First-principles data

hexagonal CoCu [P6̄m2, No. 187], (112̄0) face, 7.5 Å thick
functional: PBE
surface energy σ: 1.92 J/m^2

trigonal Ge₃C [P3m1, No. 156], (112̄0) face, 9.1 Å thick
functional: optB88-vdW
remark: doubtful: it includes the strain energy of another functional's geometry
surface energy σ: 0.42 J/m^2

orthorhombic tridymite (SiO₂) [C222₁, No. 20], (110) face, 13.2 Å thick
functional: PBE+D3(BJ)
remark: doubtful: it includes the strain energy of another functional's geometry
surface energy σ: 1.80 J/m^2
measured: SiO2 (amorphous): mean surface energy 0.26 J/m² (296 K, total surface energy, anhydrous, heat of solution)

Cs2SnI6 [Fm-3m], (111) surface, 13.3 Å film
functional: r2SCAN+D3(BJ)-ATM
remark: doubtful: it includes the strain energy of another functional's geometry
surface energy σ: 0.12 J/m^2

InAl2GaAs3Sb [Cm], (010) surface, 8.3 Å film
functional: LDA
remark: doubtful: it includes the strain energy of another functional's geometry
surface energy σ: 0.72 J/m^2

orthorhombic Ga₃PAs₂ [Imm2, No. 44], (010) face, 17.8 Å thick
functional: r²SCAN
surface energy σ: 0.73 J/m^2

monoclinic VW₂Si₆ [C2/m, No. 12], (010) face, 4.5 Å thick
functional: PBEsol
surface energy σ: 2.41 J/m^2

Te11Se [C2], (001) surface, 11.8 Å film
functional: LDA
remark: doubtful: it includes the strain energy of another functional's geometry
surface energy σ: 0.46 J/m^2